Calculated properties

With HSE06, we obtain for interstitial Ru in monoclinic HfO2 in P21/c (charge +1, spin 1/2, about Ci symmetry, nucleus: Hf with 7 O at 2.07 to 2.26 Å and 1 Ru at 2.52 Å, 2.52 Å from the atom with the most spin, mean of 2 alike) (remark: hardly checked against measurements for such a metal; the isotropic part lacks core polarization) an isotropic component of the ¹⁷⁷Hf hyperfine tensor of -1.79 MHz and a ¹⁷⁷Hf anisotropic hyperfine parameter b (A∥ = a + 2b) of 0.28 MHz.